DFT results

| Formula | Space group | Functional | G-modulus [GPa] | Young's modulus [GPa] |
|---|---|---|---|---|
| Ca2PI | R-3m, no. 166 | DFT-r2SCAN | 24 | 58 |